Computed values

Compound & Symmetry & Method & Remark & Magnetization M [μB/atom] \\
\hline
LiErS2 & P-3m1 & rev-vdW-DF2 & 4f moments left out & 0.00 \\